Calculated properties

DFT (PBE) run on trigonal Fe2PtNi in P3m1, #156, at the lattice parameters of Ru2PtNi finished: mean distance to the nearest neighbour = 2.590 Å, mean distance from the Fe site to its 12 nearest neighbours = 2.675 Å
DFT-LDA run on rhombohedral ordered Sn0.375Si0.625 in R3m, #160, (0001) in-plane biaxial strain of +2.4%, no out-of-plane cell relaxation finished: mean distance to the nearest neighbour = 2.461 Å, shortest distance from Si to its first shell of neighbours = 2.345 Å, longest distance from Si to its first shell of neighbours = 2.606 Å
DFT (PBEsol) run on orthorhombic Co3Pd3In2Sn2 in Pmm2, #25, at the lattice parameters of Co3Pd3In2Bi2 finished: mean distance to the nearest neighbour = 2.571 Å, mean distance from the Sn site to its 9 nearest neighbours = 2.749 Å
r2SCAN meta-GGA run on titanium tribromide, 2D form, at the lattice parameters of TiCl3 finished: mean distance to the nearest neighbour = 2.559 Å, height between the outermost atoms = 3.059 Å, mean distance from the Br site to its 2 nearest neighbours = 2.559 Å
PBE+D3(BJ) run on TiSSe in C2/m, on the lattice of HfSSe finished: mean distance to the nearest neighbour = 2.512 Å, mean distance from the Ti site to its 6 nearest neighbours = 2.537 Å
DFT (PBEsol) run on monoclinic HfNb in P2_1/m, #11, at the lattice parameters of TaNb finished: mean distance to the nearest neighbour = 2.784 Å, mean distance from the Hf site to its 14 nearest neighbours = 3.032 Å
DFT (PBE) run on monoclinic Ag3Cu3Sn2 in Pm, #6, (001) in-plane biaxial strain of +2%, no out-of-plane cell relaxation finished: mean distance to the nearest neighbour = 2.755 Å, shortest distance from Cu to its first shell of neighbours = 2.637 Å, longest distance from Cu to its first shell of neighbours = 3.299 Å
DFT (PBEsol) run on kappa-Fe3AlC in Pm-3m (remark: doubtful) finished: mean distance to the nearest neighbour = 1.999 Å, lattice constant a = 3.692 Å, mean distance from the Fe site to its 2 nearest neighbours = 1.846 Å; vs lab value: a = 3.758 Å (CaTiO3 type)
PBE+D3(BJ) run on trigonal Ga2S2Se in P-3m1, #164, at the lattice parameters of Al2S2Se finished: mean distance to the nearest neighbour = 2.313 Å, mean distance from the Ga site to its 4 nearest neighbours = 2.329 Å
PBE+D3(BJ) run on hexagonal TiMoS4 in P-6m2, #187, at the lattice parameters of ZrMoS4 finished: mean distance to the nearest neighbour = 2.444 Å, mean distance from the Ti site to its 6 nearest neighbours = 2.441 Å
DFT (PBE) run on gallium selenide, 2D form, +0.5% uniaxial strain along the shortest lattice vector finished: mean distance to the nearest neighbour = 2.483 Å, height between the outermost atoms = 4.815 Å, shortest distance from Ga to its first shell of neighbours = 2.470 Å, longest distance from Ga to its first shell of neighbours = 2.500 Å, transverse strain in the plane = -0.115 %
DFT (PBEsol) run on orthorhombic Pb3CdSeTe3 in Amm2, #38, shear strain of +1.2% between the [010] and [100] directions finished: mean distance to the nearest neighbour = 2.914 Å, shortest distance from Te to its first shell of neighbours = 2.881 Å, longest distance from Te to its first shell of neighbours = 3.393 Å
DFT (PBEsol) run on orthorhombic PtNiGe2 in Pmc2_1, #26, +2.4% strain along [010], no Poisson relaxation finished: mean distance to the nearest neighbour = 2.409 Å, shortest distance from Ge to its first shell of neighbours = 2.394 Å, longest distance from Ge to its first shell of neighbours = 2.933 Å
r2SCAN meta-GGA run on Ba3ZrTi2O9 in Amm2, +2% biaxial strain in the (001) plane, other dimensions held finished: mean distance to the nearest neighbour = 2.137 Å, shortest distance from Ti to its first shell of neighbours = 1.868 Å, longest distance from Ti to its first shell of neighbours = 2.184 Å
DFT (PBEsol) run on HfSSe, sheet finished: mean distance to the nearest neighbour = 2.568 Å, height between the outermost atoms = 3.011 Å, lattice constant a = 3.647 Å, mean distance from the Hf site to its 6 nearest neighbours = 2.591 Å
DFT (PBE) run on trigonal Ga2AlN3 in P3m1, #156, (10-10) in-plane biaxial strain of +2.4%, no out-of-plane cell relaxation finished: mean distance to the nearest neighbour = 1.962 Å, shortest distance from Ga to its first shell of neighbours = 1.975 Å, longest distance from Ga to its first shell of neighbours = 2.027 Å